formula & system & method & Δz of In from the topmost clean-surface atoms (positive outward) [Å] & In offset from the lattice site [Å] & d_min(In–Ni) [Å] & d_min(In–Si) [Å] & Bader charge of the indium atom [e] & largest atomic displacement in the host lattice [Å] \\
\hline
single In-for-Si substitution 5.0 Å under the mixed Ni–Si termination of NiSi(010) & unit cell with b < a < c & rev-vdW-DF2 & -4.88 & 0.14 & 2.48 & 2.79 & 0.50 & 0.31 \\